Calculated properties

Compound  Symmetry  Case  Theory  Remark  Result
InGaSSe  R3m  sheet, 3 layers  GGA-PBE  doubtful  conduction band minimum below the vacuum level 5.4 eV
AsInPt5  P4/mmm  neutral platinum antisite on the arsenic site, 28-atom cell  GGA-PBE  -  average outward displacement of the defect's nearest neighbors 0.076 Å; max. displacement of host atoms 0.088 Å